When Sr_Zr in monoclinic zirconium(IV) oxide (spin magnetic moments of 2 and 1 μB in charge states +2 and +1, respectively, metastable in charge state +1) is calculated with HISS (remark: the same atoms are lower as another defect), the ΔQ (+2/+1) is 2.87 amu^½ Å and the largest atom displacement on changing charge state, +2/+1 is 0.19 angstrom.
We ran HSE on oxygen interstitial close to the amorphous Al2O3/amorphous SiO2 interface (host: amorphous Al2O3, depth from interface 1: 2.6 Å, coordination at charge +1: 1 Al + 1 Si, at charge -2: 1 Al + 1 Si) (remark: one site in one model; the glass itself may hold the carrier; includes a wider rearrangement of the stack; the defect moves or rebonds away from this site; not converged with the cell's size; its depth differs with its charge; this method missed its lab check; includes rebonding) and found that its ΔQ (+1/-1) is 27.2 amu^½ Å.
When Sn_Hf in zircon-type hafnium(IV) silicate (μ_tot(q = 0) = 0 μB, μ_tot(q = -1) = 1 μB) is calculated with HISS (remark: one charge is never the lowest (negative U)), the ΔQ (0/-1) is 2.11 amu^½ Å and the largest atom displacement on changing charge state, 0/-1 is 0.13 angstrom.
We ran HSE on the (C_i–C_i) defect complex in 4H-carborundum (μ_tot(q = +2) = 0 μB, μ_tot(q = +1) = 1 μB) and found that its ΔQ (+2/+1) is 0.79 amu^½ Å and its largest atom displacement on changing charge state, +2/+1 is 0.10 angstrom.
When C_Al in sapphire (aluminum(III) oxide) (μ_tot(q = +2) = 1 μB, μ_tot(q = +1) = 0 μB) is calculated with r²SCAN, the ΔQ (+2/+1) is 1.20 amu^½ Å and the largest atom displacement on changing charge state, +2/+1 is 0.11 angstrom.
We ran r²SCAN on the (H_i–O_As) defect complex in cubic gallium monoarsenide (spin magnetic moments of 1 and 0 μB in charge states +1 and 0, respectively, metastable in charge state 0) (remark: one charge is never the lowest (negative U); it has rearranged away from the named sites) and found that its ΔQ (+1/0) is 9.66 amu^½ Å and its largest atom displacement on changing charge state, +1/0 is 0.75 angstrom.
When vanadium substituting for Al in 2H-aluminium nitride (μ_tot(q = +1) = 1 μB, μ_tot(q = 0) = 2 μB) is calculated with HSE, the ΔQ (+1/0) is 0.87 amu^½ Å and the largest atom displacement on changing charge state, +1/0 is 0.09 angstrom.
We ran DD-r2SCAN on C on Si's site next to Hf on Si's site in beta-Si3N4 (P63/m) (net spin 1 μB at charge +1 and 0 μB at charge 0, in a metastable form at charge 0) and found that its ΔQ (+1/0) is 2.02 amu^½ Å and its largest atom displacement on changing charge state, +1/0 is 0.21 angstrom.
When interstitial H in CaF2 (Fm-3m) (net spin 0 μB at charge +1 and 1 μB at charge 0) is calculated with HISS (remark: one charge is never the lowest (negative U)), the ΔQ (+1/0) is 4.54 amu^½ Å and the largest atom displacement on changing charge state, +1/0 is 1.92 angstrom.
When Re_Ti in tetragonal strontium titanium trioxide (μ_tot(q = +1) = 2 μB, μ_tot(q = 0) = 3 μB) is calculated with HSE (remark: depends on the cell's size; may include a distortion of the host itself), the ΔQ (+1/0) is 1.45 amu^½ Å and the largest atom displacement on changing charge state, +1/0 is 0.08 angstrom.
When Se_C in cubic diamond (carbon) (μ_tot(q = +2) = 0 μB, μ_tot(q = +1) = 1 μB) is calculated with DD-r2SCAN, the ΔQ (+2/+1) is 1.56 amu^½ Å and the largest atom displacement on changing charge state, +2/+1 is 0.15 angstrom.
When Na_Ga in monoclinic gallium sesquioxide (6-coordinate Ga site, mean Ga–O bond length 2.00 Å, spin-only moments 1 μB (charge +1) and 0 μB (charge 0)) is calculated with r²SCAN (remark: the spin is unsure), the ΔQ (+1/0) is 1.53 amu^½ Å and the largest atom displacement on changing charge state, +1/0 is 0.09 angstrom.
We ran r²SCAN on the (H_i–Ta_Hf) defect complex in hafnium zirconate (Pc, #7) (μ_tot(q = -2) = 0 μB, μ_tot(q = -3) = 1 μB) and found that its ΔQ (-2/-3) is 1.91 amu^½ Å and its largest atom displacement on changing charge state, -2/-3 is 0.12 angstrom.
We ran HSE on GeO2/Ge(111) interface with a nearby oxygen vacancy (1.4 Å deep in the a-GeO2 layer measured from interface 1, bonded to 2 Ge) (remark: one site in one model; one charge is only metastable; not converged with the cell's size; this method missed its lab check; includes rebonding) and found that its ΔQ (+2/+1) is 13.7 amu^½ Å.
When oxygen interstitial close to the amorphous HfO2/amorphous InGa3Zn2O8 interface (0.1 Å from interface 2 inside amorphous HfO2, coordinated by 1 Hf + 2 O in the +2 charge state and by 2 Hf + 1 In in the -2 state) is calculated with HSE (remark: one site in one model; not converged with the cell's size; this method missed its lab check; includes rebonding), the ΔQ (0/-2) is 23.3 amu^½ Å.
When N_O in ferroelectric orthorhombic hafnium(IV) oxide (on O bonded to 4 Hf at 2.18 Å on average, magnetization 0 μB per cell at charge +5 and 1 μB per cell at charge +4, not the lowest-energy form at charge +4) is calculated with DD-r2SCAN (remark: it has rearranged away from the named sites; one charge is never the lowest (negative U); an unsure charge correction; a lower structure may be missing), the ΔQ (+5/+4) is 6.06 amu^½ Å and the largest atom displacement on changing charge state, +5/+4 is 0.31 angstrom.
We ran HISS on Ni_Y in cubic yttrium sesquioxide (Ia-3, #206) (on Y bonded to 6 O at 2.28 Å on average, magnetization 1 μB per cell at charge -2 and 0 μB per cell at charge -3, not the lowest-energy form at charge -3) (remark: it has rearranged away from the named sites; a lower electronic state was found; one charge would lose its carrier to a band) and found that its ΔQ (-2/-3) is 5.39 amu^½ Å and its largest atom displacement on changing charge state, -2/-3 is 0.62 angstrom.
When P_i in zinc-blende gallium monophosphide (F-43m, #216) (spin magnetic moments of 0 and 1 μB in charge states +1 and 0, respectively, metastable in charge state +1) is calculated with DD-r2SCAN, the ΔQ (+1/0) is 4.46 amu^½ Å and the largest atom displacement on changing charge state, +1/0 is 0.35 angstrom.
When Ge on Si's site next to interstitial Na in alpha-quartz SiO2 (P3221) (net spin 1 μB at charge 0 and 0 μB at charge -1, in a metastable form at charge 0) is calculated with DD-r2SCAN (remark: it has rearranged away from the named sites; one charge is never the lowest (negative U)), the ΔQ (0/-1) is 3.12 amu^½ Å and the largest atom displacement on changing charge state, 0/-1 is 0.20 angstrom.
We ran HSE on oxygen vacancy near the HfO2/GaAs(110) interface (located 4.2 Å into the amorphous HfO2 film from interface 1, the upper (110) GaAs surface, bonded to 4 Hf atoms) (remark: one site in one model; one charge is only metastable; the glass itself may hold the carrier; the defect moves or rebonds away from this site; includes a wider rearrangement of the stack; a lower structure may be missing; this method missed its lab check; includes rebonding) and found that its ΔQ (+2/0) is 21.3 amu^½ Å.
We ran HSE06+D3(BJ) on V_O near the a-HfO2/1L-MoS2 interface (1.1 Å deep in the a-HfO2 layer measured from interface 1, bonded to 2 Hf) (remark: one site in one model; one charge is only metastable; the defect moves or rebonds away from this site; includes a wider rearrangement of the stack; not converged with the cell's size; a lower structure may be missing; this method missed its lab check; includes rebonding) and found that its ΔQ (+2/0) is 18.8 amu^½ Å.
When Cr on Zn's site in wurtzite ZnO (P63mc) (net spin 2 μB at charge +2 and 3 μB at charge +1) is calculated with DD-r2SCAN, the ΔQ (+2/+1) is 2.27 amu^½ Å and the largest atom displacement on changing charge state, +2/+1 is 0.19 angstrom.
We ran HSE on the (Na_i–Au_Si) defect complex in elemental silicon-I (spin magnetic moments of 0 and 1 μB in charge states 0 and -1, respectively, metastable in charge state 0) (remark: the spin is unsure) and found that its ΔQ (0/-1) is 3.17 amu^½ Å and its largest atom displacement on changing charge state, 0/-1 is 0.21 angstrom.
We ran r²SCAN on Pt_Mg in rock-salt magnesium monoxide (μ_tot(q = 0) = 2 μB, μ_tot(q = -1) = 1 μB) and found that its ΔQ (0/-1) is 1.97 amu^½ Å and its largest atom displacement on changing charge state, 0/-1 is 0.23 angstrom.
When hydrogen interstitial close to the amorphous La2O3/amorphous SiO2 interface (z = 4.2 Å into a-SiO2 (z = 0 at interface 1), nearest bonded atoms 1 O at q = +1 and 1 Si at q = -1) is calculated with HSE (remark: one site in one model; a metastable level; not converged with the cell's size; its depth differs with its charge; this method missed its lab check; includes rebonding), the ΔQ (+1/0) is 13.8 amu^½ Å.
We ran HSE on an O vacancy near an interface of the Hf0.5Zr0.5O2/SiO2/Si(001) stack (bottom Si(001)/a-SiO2 interface #4, 1.3 Å into the a-SiO2, site bonded to 2 Si) (remark: one site in one model; one charge is only metastable; this method missed its lab check; includes rebonding) and found that its ΔQ (+2/0) is 10.7 amu^½ Å.
When interstitial C near the interface of SiO2 on 4H-SiC(11-20) (0.7 Å into the 4H-SiC from interface 2, bonded to 1 C + 3 Si at charge +2, bonded to 1 C + 3 Si at charge -2) is calculated with HSE (remark: one site in one model; includes a wider rearrangement of the stack; the defect moves or rebonds away from this site; not converged with the cell's size; this method missed its lab check; includes rebonding), the ΔQ (0/-2) is 12.9 amu^½ Å.
When interstitial Ta in wurtzite GaN (P63mc) (net spin 1 μB at charge +4 and 0 μB at charge +3, in a metastable form at charge +4) is calculated with HSE (remark: the same atoms are lower as another defect; an unsure charge correction), the ΔQ (+4/+3) is 2.54 amu^½ Å and the largest atom displacement on changing charge state, +4/+3 is 0.14 angstrom.
We ran HISS on Ni on In's site in zinc-blende InP (F-43m) (net spin 3 μB at charge 0 and 2 μB at charge -1) and found that its ΔQ (0/-1) is 2.18 amu^½ Å and its largest atom displacement on changing charge state, 0/-1 is 0.13 angstrom.
When H interstitial adjacent to the As-terminated GaAs(001)/Al2O3 interface (depth 1.0 Å in GaAs from interface 2, bottom GaAs(001) face (As-terminated) in contact with Al2O3, As coordination 1 at charge +1 and 1 at charge -1) is calculated with HSE (remark: one site in one model; this method missed its lab check; includes rebonding), the ΔQ (+1/-1) is 19.0 amu^½ Å.
We ran HISS on Ti on Zn's site in zinc-blende ZnSe (F-43m) (net spin 0 μB at charge +2 and 1 μB at charge +1) and found that its ΔQ (+2/+1) is 2.55 amu^½ Å and its largest atom displacement on changing charge state, +2/+1 is 0.10 angstrom.
When N_O in rhombohedral perovskite lanthanum aluminium oxide (μ_tot(q = +4) = 1 μB, μ_tot(q = +3) = 0 μB) is calculated with HSE (remark: it has rearranged away from the named sites), the ΔQ (+4/+3) is 2.95 amu^½ Å and the largest atom displacement on changing charge state, +4/+3 is 0.22 angstrom.